DFT results

tetragonal Ca2Rb2AsSb [P4mm] by HSE06 hybrid DFT → formation energy per atom -0.92 eV atom⁻¹
monoclinic Fe2As2O7 [C2/m] by DFT (PBEsol) → bulk modulus B 134 GPa